First-principles data

I4_1/amd Sn(110)/P-3m1 MgI2(0001) by r2SCAN+rVV10 => shortest distance across 3.84 Å, interface dipole 0.303 eV
MoSeTe/PdSe2 van der Waals heterostructure by r2SCAN+rVV10 with HSE06 band edges => electron barrier from the lower sheet into the upper 0.202 eV